Compound & Symmetry & Theory & Electron DOS effective mass [m_e] & Electron effective density of states (Nc) at 300 K [per cm³] & Splitting between the lowest and second-lowest conduction bands [eV] & Effective mass of holes [m_e] & Density-of-states mass m_d* for holes [m_e] & Effective density of states in the valence band at 300 K [per cm³] \\
\hline
LiAlSnO4 & Imma & r2SCAN meta-GGA & 0.38 & 5.8e+18 & 2.46 & 2.4 & 2.7 & 1.1e+20 \\